DFT results

With LDA, we obtain for WTiS<sub>2</sub>Se<sub>2</sub> (P-6m2, hexagonal) (remark: doubtful: it includes the strain energy of another functional's geometry) a formation enthalpy of -0.98 eV per atom.
With LDA, we obtain for TiMo<sub>2</sub>S<sub>3</sub>Se<sub>3</sub> (P3m1, trigonal) (remark: doubtful: it includes the strain energy of another functional's geometry) a formation enthalpy of -0.99 eV per atom.
Calculations on Pb<sub>4</sub>SiIBr<sub>3</sub> (P-43m, cubic) with LDA yield a formation enthalpy of -0.17 eV per atom.
Calculations on Nb<sub>3</sub>MoS<sub>7</sub>Se (P3m1, trigonal) with revPBE (remark: doubtful: it includes the strain energy of another functional's geometry) yield a formation enthalpy of -1.01 eV per atom.
Calculations on HfVNb<sub>2</sub>N<sub>4</sub> (P2/m, monoclinic) with r²SCAN (remark: doubtful: it includes the strain energy of another functional's geometry) yield a formation enthalpy of -1.35 eV per atom.
Calculations on AlSb (P63/mmc) with rSCAN (remark: doubtful: it includes the strain energy of another functional's geometry) yield a formation enthalpy of 0.01 eV per atom. Experiment gives AlSb (zincblende, F-43m) a formation enthalpy of -50.4 kJ/mol (298.15 K).
With rev-vdW-DF2, we obtain for Al4Se3S (P3m1) a formation enthalpy of -0.84 eV per atom.
With BLYP, we obtain for Zn<sub>4</sub>SSe<sub>2</sub>Te (Cm, monoclinic) a formation enthalpy of -0.73 eV per atom.
Calculations on MnNiSe<sub>2</sub> (P-3m1, trigonal) with GGA-PBEsol yield a formation enthalpy of -0.33 eV per atom.
Calculations on Ca<sub>3</sub>CrReSe<sub>7</sub> (I4mm, tetragonal) with PET-OMat-S (machine-learned potential) yield a formation enthalpy of -0.80 eV per atom.
With PET-OMat-S (machine-learned potential), we obtain for NaBiSe<sub>2</sub> (R-3m, rhombohedral) a formation enthalpy of -0.73 eV per atom.
With GGA-PBE, we obtain for cubic TiH<sub>2</sub> a formation enthalpy of -0.49 eV per atom. As measured, it has a formation enthalpy of -144 kJ/mol (cubic, 298 K).
With optB88-vdW, we obtain for CdSbTe<sub>3</sub> (C2/m, monoclinic) a formation enthalpy of -0.02 eV per atom.
Calculations on CdHgSSe (Pmm2, orthorhombic) with RPBE yield a formation enthalpy of -0.31 eV per atom.
With PW91, we obtain for Cu<sub>2</sub>S (Pn-3m, cubic) (remark: doubtful: it includes the strain energy of another functional's geometry) a formation enthalpy of -0.11 eV per atom. In the lab, Cu2S (orthorhombic) shows a formation enthalpy of -79.5 kJ/mol (298 K).
With GGA-PBEsol, we obtain for LiSbO<sub>2</sub> (C2/c, monoclinic) a formation enthalpy of -1.33 eV per atom.
With PET-MAD-S 1.6 (machine-learned potential), we obtain for NbAsF (Cmmm, orthorhombic) a formation enthalpy of -1.25 eV per atom.
With WC, we obtain for Ni<sub>4</sub>CdGe (P-6m2, hexagonal) a formation enthalpy of -0.03 eV per atom.
With optB88-vdW, we obtain for ordered W<sub>0.25</sub>Mo<sub>0.75</sub>Te<sub>2</sub> (Pm, monoclinic) (remark: doubtful: it includes the strain energy of another functional's geometry) a formation enthalpy of -0.16 eV per atom.
With MACE-MPA-0 (machine-learned potential), we obtain for In<sub>6</sub>PAs<sub>5</sub> (Cm, monoclinic) a formation enthalpy of -0.24 eV per atom.
With r²SCAN, we obtain for ScAsO4 (I-4) a formation enthalpy of -2.33 eV per atom.
Calculations on ZrZn<sub>3</sub> (Fm-3m, cubic) with PET-MAD-S 1.6 (machine-learned potential) yield a formation enthalpy of -0.22 eV per atom.
With rVV10, we obtain for Ga<sub>2</sub>NP (P3m1, trigonal) a formation enthalpy of -0.20 eV per atom.
With LDA, we obtain for Mn<sub>2</sub>AuZn (P4/mmm, tetragonal) a formation enthalpy of 0.19 eV per atom.